| compound | symmetry | system | functional | remark | result |
|---|---|---|---|---|---|
| O-doped layered hexagonal Al0.75Sc0.25N, held flat, with O on 6.25% of anion sites and 2.08% of cation sites vacant for compensation | - | clamped to the wurtzite phase's (0001) plane at +3% biaxial strain, one quasi-random Al35Sc12N45O3 cell | r2SCAN+rVV10 | not checked against measurements | energy relative to the wurtzite film 108.7 meV per formula unit |
| edge-site Si(OH)-H Si-H oxidation on a ten-atom H-terminated silicon cage (Si(100) cluster model) by H2O2 with HF, aqueous | - | 3 further explicit waters, etchant at 1 mol/L, its parts already together, multistep oxidation | ωB97M-V/SMD//B3LYP-D4 | this method missed its lab check; the change with temperature is unreliable | overall free-energy barrier ΔG‡ (80 °C, largest climb from the reactants or any earlier minimum) 117.5 kJ mol⁻¹; decadic logarithm of the Eyring–Polanyi rate per bond in s⁻¹ at 80 °C with the pre-formed etchant complex at 1 mol dm⁻³ -4.5 |
| the reaction SiH2OH* → SiH2* + OH* on Si-terminated Mo5Si3(110) | - | - | RPBE//rev-vdW-DF2 | not checked against measurements | reaction energy relative to isolated adsorbed species, without coadsorbate interactions 0.47 eV |
| low-cristobalite SiO2 (101) facet terminated by single silanols at 4.9/nm² | - | surface O atom (bonded to Si, and to W of the adsorbate; 0.3 Å below the adsorbate-free surface's top heavy atom) beside the adsorbed product of the step O-WCl4* + AlHMe2 → O-WHCl3* + AlMe2Cl (earlier: WCl5 binds at O-H and loses Cl as HCl), coverage 0.61 per nm² | HSE06 ΔSCF on r2SCAN+rVV10 geometries | its lab check passed, but had no case like this; the product may have lower forms | O 1s core ionization energy (relative to the vacuum level of the surface with no adsorbate, calibrated using one experimental peak) 537.82 eV; oxygen 1s core-electron binding energy shift (ΔCEBE) from the same level in the substrate -0.13 eV |
| short-circuited W(110)/Hf0.5Zr0.5O2(001)/W(110) capacitor with a polar Pca2_1 film | - | 8 cation planes thick, ordered alloy, bcc W strained to fit the film, abrupt single-domain model, polarization counted from cubic fluorite, with Nb in place of the metal of the electrode's first plane at its top interface, polarized away from the top interface, planes counted from the interface that the polarization points away from | r2SCAN+rVV10 | not checked against measurements | plane-resolved DOS at E = E_F in cation plane no. 1 0.15 per eV per cation; plane-resolved DOS at E = E_F in cation plane no. 2 0.0074 per eV per cation; plane-resolved DOS at E = E_F in cation plane no. 3 0.00060 per eV per cation; plane-resolved DOS at E = E_F in cation plane no. 4 5.5e-05 per eV per cation; plane-resolved DOS at E = E_F in cation plane no. 5 5.2e-05 per eV per cation; plane-resolved DOS at E = E_F in cation plane no. 6 0.00061 per eV per cation |
| bare Co(0001) slab | - | recoil ejection of Co from the surface, kick 50° from the outward normal at a random open azimuth to the Co atom, which has 9 Co-Co bonds to the surface and is outermost, 0.63 nm² cell at 0 K | RPBE on r2SCAN geometries | the same calculation in r2SCAN missed its lab check on differences between elements' cohesive energies | energy cost of removing a neutral cobalt atom with all atomic positions fixed 5.46 eV |
| amorphous indium niobium oxide (In:Nb = 5:1 in atomic ratio) with interstitial hydrogen | - | charge -1, with H bonded to In at 1.74 Å, In at 2.03 Å, and 2.53 Å from the nearest O | r²SCAN | a learned potential made the glass; this method's wavenumbers just missed their lab check | top harmonic frequency among the H vibrations 1751 1/cm; q_Bader(H) -0.40 e |
| zinc-blende GaAs | #216 | Ga–N complex (Ga_As–N_As), charge 0, spin 1, about Cs symmetry, nucleus: Ga with 4 Ga at 2.44 to 2.59 Å, part of the defect and with the most spin | PBEsol on HSE06 geometries | the ground state is unsure; the isotropic part lacks core polarization | gallium-69 contact hyperfine constant -18.6 MHz; Ga-69 dipolar hyperfine constant A_dip (A∥ = A_iso + 2A_dip) -33.0 MHz |
| polar Pca2_1 HfO2(001) slab between the O faces of two RuO2(100) electrodes shorted together | - | 8 cation planes thick, rutile RuO2 strained to fit the film, abrupt single-domain model, polarization counted from cubic fluorite, polarized from bottom to top, with one O moved from the film's outermost layer into the electrode at the top interface, one per 79 Å², neutral cell, planes counted from the interface that the polarization points away from | r2SCAN+rVV10 | not checked against measurements; an electrode reconstructed | shift of the local bands in cation layer 7 caused by the defect, measured from the Fermi energy -0.32 eV; shift of the local bands in cation layer 8 caused by the defect, measured from the Fermi energy -0.37 eV |
| entrance-channel complex of the gas-phase SnH(CH3)3 + AlH3 → SnH2(CH3)2 + AlH2(CH3) exchange reaction | - | singlet | ωB97X-D3(BJ) | - | S_rel (298 K, 1 bar, separated reactants as zero) -116.4 J/(mol K); length of the additional Sn-Al bond between the two reactants 3.09 Å; Mayer bond order of the additional Sn–Al bond between the two reactants 0.21; length of the additional H-Al bond between the two reactants 1.83 Å; Mayer bond order of the additional H–Al bond between the two reactants 0.32; overall charge on the first reactant's atoms by Hirshfeld (stockholder) partitioning 0.22 e |
| baddeleyite-type HfO2 | - | La–Nb complex (La_Hf–Nb_Hf), charge -1, spin 1/2, about C1 symmetry, nucleus: La with 7 O at 2.25 to 2.44 Å, part of the defect, 3.34 Å from the atom with the most spin | DD-PBE0 on HSE06 geometries | hardly checked against measurements for such a metal; the isotropic part lacks core polarization | ¹³⁹La isotropic hyperfine coupling constant 1.93 MHz; anisotropic ¹³⁹La hyperfine coupling constant b (A∥ = a + 2b) 0.52 MHz |
| c-Si | - | Au–S complex (Au_Si–S_Si), charge +1, spin 1, about C3v symmetry, nucleus: S with 3 Si at 2.32 Å and 1 Au at 2.71 Å, part of the defect, 2.71 Å from the atom with the most spin | DD-PBE0 on HSE06 geometries | the ground state is unsure | quadrupole coupling constant (QCC) eQV_zz/h for sulfur-33 19.4 MHz; site spin magnetisation (Voronoi-cell integration) 0.021 electrons |
| 0.25 ML O(hcp)/Ru(0001) in the (2×2) phase | - | reaction InMe3 → InMe2* + Me* (dissociative adsorption), 1.01 nm² cell | rev-vdW-DF2//r2SCAN+rVV10 | not checked against measurements | adsorption energy before reaction (negative if bound) -1.08 eV; energy change on going from the separated reactants to the product -1.52 eV |
| cubic C1 Zr1 | #225 | Cd at the Zr position, rich limits set by the pure elements or spontaneous vacancies, ignoring other compounds | RPBE on r2SCAN geometries | not checked against measurements | defect formation energy of dissolved Cd, Zr-rich chemical potentials, bulk Cd reference 5.81 eV; defect formation energy of dissolved Cd, C-rich chemical potentials, bulk Cd reference 4.94 eV |
| zinc-blende ZnSe | - | vacancy–H complex (v_Se–H_i), charge -1, C2v symmetry, atom: the defect's H, with 2 Zn as neighbours | r²SCAN | the cell may be too small | bond angle θ(Zn-H-Zn) 160 ° |
| the aqueous reaction H3PO4 + AlCl2(PH2)(H2O) → P(O)(OH)2(OAlCl2(H2O)) + PH3 | - | undissociated molecules at 1 mol/L in pure water, no explicit solvent | ωB97M-V/C-PCM//B3LYP-D4 | checked against only a few measurements | ΔG of reaction (25 °C) -128.5 kJ mol⁻¹ |